Formula	Symmetry	Case	Functional	Mean EB(O 1s) with the core hole included [eV]	Largest O 1s core-level shift between any two sites [eV]
Li4Al20O31	R3	element: O	r²SCAN, with a core hole	530.99	0.75
BiCu2O2(PO4)	Pnma	element: O	r²SCAN, with a core hole	529.42	1.23
RbBiO3	Pm-3m	element: O	r²SCAN, with a core hole	526.90	0.00
Ba2AuInO4	P4/mmm	-	r²SCAN, with a core hole	528.34	0.27
Ba3Au3InO6	R-3m	-	r²SCAN, with a core hole	528.56	0.00